Computed values

The reaction CH3(g) + H* → CH4(g) (abstraction by a radical) at a surface C atom on H-covered diamond(001)-2×1 (cell cross-section 1.01 nm² parallel to the surface) was studied in ωB97M-V//r²SCAN+rVV10 with a CCSD(T) cluster correction (remark: r2SCAN+rVV10 missed its lab check on barriers), where its energy barrier measured from the adsorbed state equals 0.62 eV, its energy of the transition state above the separated reactants equals 0.49 eV, its energy barrier of the reverse surface reaction, from adsorbed products equals 0.66 eV and its effective energy barrier including the desorption step (largest climb from any state to any later state) equals 0.62 eV.